Computed values

| compound | space group | functional | remark | electron effective mass [m_e] |
|---|---|---|---|---|
| Cu3AgBr4 (copper silver bromide) | P-43m | GFN1-xTB (tight binding) | - | 0.43 |
| MgCuAgSiSe4 | I-4 | BEEF-vdW | - | 0.12 |
| MnZn3Te4 (manganese zinc telluride) | P-42m | PBEsol | - | 0.79 |
| Ca2ZnSSe2 | Cmc21 | PBEsol | - | 0.29 |
| TlCdRhF6 (thallium cadmium rhodium fluoride) | P312 | PBEsol | - | 1.54 |
| AgCuZnSiTe2Se2 | P1 | LDA | - | 0.08 |
| Na2PbGeSe4 | Cm | PBEsol+D3(BJ) | - | 0.34 |
| Ca2Sn3PbTe6 | C2 | LDA | doubtful | 0.12 |
| RbCd2BO3BrCl | R3 | PBEsol | - | 0.48 |
| Cs2ZnI3Cl | Immm | HLE17 | - | 0.60 |
| CsYIn2I6 | R3 | r²SCAN | doubtful | 2.38 |
| CsAg3Se2 | P-3m1 | r²SCAN | - | 0.45 |
| ordered AlP0.2As0.6Sb0.2 | R3m | PBEsol | - | 0.33 |
| AgGeP | R3m | PBEsol | - | 0.16 |
| TlLiCd3O4 (thallium lithium cadmium oxide) | Cm | PBEsol | - | 0.54 |
| Sr2CuAgP2 (strontium copper silver phosphide) | P-6m2 | SCAN | doubtful: the gap is so narrow that the bands may be inverted | 0.70 |
| SnHfO3 (tin hafnium oxide) | R3m | r²SCAN | - | 0.40 |
| LiCdAlTe3 (lithium cadmium aluminum telluride) | Cm | r²SCAN | - | 0.22 |
| calcium pyrovanadate (Ca2V2O7) | C2/m | PBEsol | doubtful | 1.93 |
| ordered Ga0.25Al0.75As0.25Sb0.75 | R3m | r2SCAN+D4+SOC | - | 0.09 |
| PbHgBr2I2 | C2/m | r2SCAN+D3(BJ) | doubtful | 0.30 |
| ordered CsLaZn0.5Cd0.5Se3 | Amm2 | LDA | - | 0.26 |
| KAlGeO4 | I-4 | LDA | - | 0.48 |
| ordered In0.25Ga0.25Al0.5Sb | Amm2 | r²SCAN | - | 0.07 |
| Rb4H2O2BrCl | Pm | vdW-DF-C09 | - | 0.40 |
| In4Ga3N7 (indium gallium nitride) | R3m | r²SCAN | - | 0.05 |
| Cd2ZnSe2Te | I-4m2 | r²SCAN | - | 0.10 |
| In2AlBAs4 | Amm2 | HSE06 | doubtful: the gap is so narrow that the bands may be inverted | 0.05 |
| Fr2Se2S | Cmc21 | PBEsol | - | 0.55 |
| ordered Ca0.25Sr0.75S | P4/mmm | M11-L | doubtful | 0.48 |
| ZnAgGaSe2S | P1 | r²SCAN | - | 0.13 |
| GaB4As4Sb | I-4 | PBEsol | - | 0.30 |